Simulation summary

monoclinic copper(II) hydrogen sulfate(011) (P2_1/c) by r2SCAN+U+rVV10 → IP 8.24 eV
orthorhombic Hf2(CN2)N2(011) (Immm) by r2SCAN → IP 5.50 eV
monoclinic KGd(CO3)2(001) (C2/c) by r2SCAN → IP 6.62 eV
rhombohedral Ir2Si3Se3(0001) (R-3) by r2SCAN+rVV10 → IP 5.58 eV
Bi2TeS2 (R-3m), (0001) surface by r2SCAN+rVV10 → IP 6.37 eV
hexagonal yttrium dichloride(0001) (P6_3/mmc) by r2SCAN+D4 → IP 4.33 eV
TiW2O6 (Pbcn), (001) surface by r2SCAN → IP 4.59 eV
warwickite MgScO(BO3), (210) surface plane by r2SCAN+rVV10 → IP 6.49 eV
cubic La3Y2Al3O12(110) (Ia-3d) by PBEsol → IP 4.04 eV
B1 beryllium oxide(331) by r2SCAN → IP 7.49 eV
SnO(SO4) (C2/c), (110) surface by r2SCAN → IP 7.98 eV
monoclinic Tl3ScIn2Se6(001) (C2/m) by r2SCAN+rVV10 → IP 4.23 eV
rhombohedral Bi2GeTe4(0001) (R-3m) by r2SCAN+rVV10 → IP 5.40 eV
alpha-aluminum oxide(0001) (R-3c) by r2SCAN+U → IP 6.63 eV
orthorhombic Cs2HfO3(101) (Pnma) by r2SCAN+rVV10 → IP 2.84 eV
tetragonal cadmium thioaluminate(103) (I-42m) by r2SCAN+rVV10 → IP 6.80 eV
orthorhombic LiSi2P3(110) (Cmc2_1) by r2SCAN → IP 5.32 eV
Sr2Sc2O5 (Ima2), (010) surface by r2SCAN → IP 5.34 eV
CdGe3O7 (C2), (001) surface by r2SCAN → IP 7.29 eV
orthorhombic copper germanate(001) by r2SCAN → IP 7.04 eV
orthorhombic Tl2ZnO2(211) (Ibam) by r2SCAN → IP 4.27 eV
SrTa2O6 (Pbcn), (010) surface by r2SCAN → IP 7.30 eV
orthorhombic Ni(BF4)F(001) (Pnma) by r2SCAN+U+rVV10 → IP 9.28 eV
tetragonal AgAlSnS4(100) (I-4) by r2SCAN → IP 6.41 eV
TlNi2GeO3(AsO4) (P-3), (0001) surface by r2SCAN+U+rVV10 → IP 5.45 eV
tetragonal bismuth pyrotitanate(100) (P4_12_12) by r2SCAN → IP 6.18 eV
orthorhombic SrSmCuS3(101) (Pnma) by r2SCAN (remark: 4f levels left out) → IP 4.72 eV
tetragonal HoWO4Cl(001) (P4/nmm) by r2SCAN (remark: 4f levels left out) → IP 8.45 eV
Ba2CdSeO6 (Fm-3m), (311) surface by r2SCAN → IP 5.27 eV
rhombohedral magnesium silicon nitride(10-14) (R-3m) by r2SCAN → IP 4.79 eV
rhombohedral ordered CdTe0.5S0.5(11-20) (R3m) by r2SCAN+rVV10 → IP 5.53 eV
orthorhombic CaHg2Cd3F12(110) (Pmm2) by r2SCAN+rVV10 → IP 8.17 eV